PBEsol ΔSCF on r²SCAN+rVV10 geometries gives an O atom (bonded to C, and to 2 Al of the surface) of intact adsorbed HCHO on clean NiAl(110) surface (coverage 1.08 per nm²) (remark: its lab check passed, but had no case like this) an O 1s core-level binding energy relative to E_F (calibrated against one experimental peak) of 531.38 eV. rev-vdW-DF2 predicts that the C_Si defect in the topmost plane of the Si-terminated (111) surface of CoSi2 (remark: this method missed its lab check on pure metals; the thin clean slab is slightly more stable with its upper planes slid; reference state: a whole plane shifted sideways, so it may depend on the slab's size) has an energy of the impurity at this site relative to the same kind of site 6.1 Å deep (negative means more stable here) of -0.41 eV. HSE06-D3(BJ)//r²SCAN+rVV10 gives the reaction Ge-H* + SiH3Me → Ge-SiH2Me* + H2 (SiH3Me = methylsilane) on Ge(100)-(2×1), with one H on each dimer atom (1.28 nm² cell) (remark: not checked against measurements; other bonds change too) a reaction energy with the products still adsorbed, referenced to the separated reactants of -0.53 eV, a reaction energy between isolated reactants and isolated products of -0.46 eV and a desorption energy of the gaseous by-product of 0.07 eV. ωB97M-V/SMD//B3LYP-D4 predicts that the fourth intermediate in the aqueous cleavage of the Si-N bond of Si(SiH3)(NH2)2-NHSiH3 (a cluster model of silicon-rich nitride) by HF2⁻ (3 further explicit waters, etchant at 1 mol/L, associative path; at this point: adduct) has a Si–N(leaving group) Wiberg bond index of 0.36, a q_IAO(central Si) of 1.53 e and a leaving-nitrogen IAO charge of -0.91 e. LC-ωPBE-D3(BJ)/SMD//B3LYP-D4 gives the reaction of OH⁻ with the cyclic Si(OH)2O(SiH2O)2 cluster in water (strained SiO2 model, breaking the Si–O bond of Si(OH)2-O) (3 further explicit waters, etchant at 1 mol/L, associative path) (remark: this method missed its lab check) a Gibbs free energy of the reactant complex relative to the separated reactants at 25 °C of -10.9 kJ mol⁻¹, a relative Gibbs free energy of TS1 (Si-O bond forming and 2 H transfers, 25 °C, separated reactants set to zero) of 45.4 kJ mol⁻¹, a free energy of the adduct intermediate relative to the isolated reactants at 25 °C of 5.2 kJ mol⁻¹, a Gibbs free energy of TS2 (Si–O bond cleavage) relative to the separated reactants at 25 °C of 22.2 kJ mol⁻¹ and a ΔG_PC relative to isolated reactants (T = 25 °C) of -24.3 kJ mol⁻¹. DFT-r2SCAN predicts that an O vacancy (charge +1; the missing O was bonded to 1 In, 2 Ga and 1 Zn; nearest metals In at 2.0 Å, Ga at 2.0 Å, Zn at 2.5 Å, Ga at 2.5 Å and Ga at 3.5 Å) in amorphous multicomponent oxide with In, Ga and Zn cations in a mole ratio of 3:2:1 (remark: not checked against measurements; a learned potential made the glass; this form is never the stable one in HSE06) has an rms width of the whole ESR spectrum from In, Ga and H hyperfine coupling of 173.9 mT, a second-moment width √M_2 of the full In, Ga and H ESR hyperfine envelope omitting the nucleus with the largest share of M_2 of 26.5 mT and a spin-density participation ratio normalised to a cell of about 170 atoms of 0.049. HSE06 on r²SCAN geometries predicts that an O atom (bonded to 3 Ga; 2.83 Å from the defect) at an O vacancy holding one H (charge -1; as H on metal; the missing O was bonded to 1 In, 2 Ga and 1 Zn; nearest metals Zn at 1.5 Å, Ga at 1.8 Å, Ga at 2.1 Å, Zn at 2.6 Å and In at 3.6 Å) in amorphous In-Ga-Zn oxide (In:Ga:Zn = 2:3:1) (remark: such values missed their lab check; a learned potential made the glass; metals trap two of the electrons, and in HSE06 such forms are almost never as stable as charge +1) has a nuclear quadrupole coupling constant C_Q of ¹⁷O of 5.31 MHz. RPBE//rev-vdW-DF2 predicts that the reaction Al(CH3)I2* → Al(CH3)I* + I* on Al/Sc-terminated Al3Sc(111) has an activation energy from the adsorbed reactant of 0.06 eV and a transition-state energy relative to the gas-phase reactant of -1.06 eV. rev-vdW-DF2//r²SCAN+rVV10 predicts that the reaction [C4H10N]* + HfCp(NMe2)3 → NMe2* + [C4H10N]Hf(C5H5)(NMe2)2 (HfCp(NMe2)3 = (cyclopentadienyl)tris(dimethylamido)hafnium) at a full inhibitor layer of butylamine (bound by BuNH2 → C4H10N* + ½ H2; 6.1 per nm²), less one molecule per cell, on clean W(110) (1.48 nm² cell) (remark: not checked against measurements; from a constrained structure, not a true saddle) has a saddle-point energy relative to the isolated reactants of 7.69 eV and a transition-state energy relative to the adsorbed state of 8.33 eV. harmonic transition-state theory on RPBE//rev-vdW-DF2 predicts that the reaction Mo((CH3)3CNH)N* → Mo((CH3)3CN)N* + H* on Mo/N-terminated β-Mo2N(001) has a log10 k_fwd (s⁻¹) at 200 °C of 3.0, a log10 k_fwd (s⁻¹) at 300 °C of 4.8 and a log10 k_fwd (s⁻¹) at 400 °C of 6.0. transition-state theory on rev-vdW-DF2//r²SCAN+rVV10 gives the reaction NH2* + aniline → NHPh* + NH3 on (101) face of α-cristobalite (SiO2) bearing 4.9 NH2 groups per square nanometer (1.63 nm² cell, gas at 10 Pa) (remark: this method missed its lab check on sticking probabilities; the slab has a lower form; the surface is metastable, as it has a lower form) a log10(net TOF / s⁻¹) at 150 °C, without competing reactions of -10.8, a log10(net TOF / s⁻¹) at 250 °C, without competing reactions of -9.0, a log10(net TOF / s⁻¹) at 350 °C, without competing reactions of -7.7 and a log10(net TOF / s⁻¹) at 450 °C, without competing reactions of -6.8. PBEsol ΔSCF on r²SCAN+rVV10 geometries predicts that a Si atom (in C3H9Si; bonded to 3 C, and to Si of the surface) of the adsorbed product of the step Si-H* + SiMe3(NMe2) → Si-SiMe3* + HNMe2 on H-terminated Si(110) (one H per top-layer Si atom) (coverage 0.80 per nm²) (remark: not checked against measurements; the product may have lower forms) has an E_B(Si 2p3/2) − E_B(Si 2p3/2, Si bonded to N and 3 C in SiMe3(NMe2) gas) of -1.26 eV.